First-principles data

* clean Ge(001)-(2×1), reaction H2O(g) → OH* + H* (dissociative adsorption) at the two atoms of one dimer (bare Ge and bare Ge), 2.56 nm² surface cell: r2SCAN+rVV10 length of the new O-Ge bond in the product 1.80 Å, length of the new H-Ge bond in the product 1.54 Å